First-principles data

r2SCAN meta-GGA gives Zr21Nb7C28O in P1 (no spin) a formation energy of -0.93 eV/atom.

r2SCAN meta-GGA predicts that GeVTe₆ in C2, No. 5 has a formation energy of 0.04 eV/atom.

r2SCAN meta-GGA predicts that Sm₂Cd₇ in P-3m1, No. 164 has a formation energy of -0.28 eV/atom.

r2SCAN meta-GGA predicts that ScFeAl in Amm2, No. 38 has a formation energy of -0.37 eV/atom.

r2SCANh predicts that Hg₈Zn₇BeS₁₆ in P1, No. 1 has a formation energy of -0.60 eV/atom.

r2SCAN+rVV10 gives Ag₂GeTeS₂ in Cc, No. 9 a formation energy of -0.18 eV/atom.

r2SCAN+rVV10 gives La₁₀Pb₃Sb₃ in P-62m, No. 189 a formation energy of -0.96 eV/atom.

r2SCAN+rVV10 predicts that Hf₄O in P2/m, No. 10 has a formation energy of -1.20 eV/atom.

r2SCAN meta-GGA gives ZrTe₄ in P4/mcc, No. 124 a formation energy of -0.66 eV/atom.

r2SCAN+rVV10 gives Nb₃Sb₂Te₅ in Pm-3m, No. 221 (no spin) a formation energy of -0.49 eV/atom.

r2SCAN meta-GGA gives Ti₃PN in Cmcm, No. 63 a formation energy of -1.55 eV/atom.

r2SCAN+rVV10 predicts that (H3O)4PtHfF12 in P-1 has a formation energy of -1.85 eV/atom.